CH3OH(ads) → CH2OH(ads) + H(ads) on Me-amd-precovered (2.5 nm⁻²) Rh(111), 1.57 nm² cell, Me-amd: N,N'-dimethylacetamidinate by harmonic transition-state theory on optB88-vdW//rev-vdW-DF2 (remark: the same calculation in rev-vdW-DF2 missed its lab check on clean surfaces' barriers; any barrier to entering the layer is left out) -> log10 of the reaction probability per collision from the gas (300 °C, if the layer doesn't block it) -3.5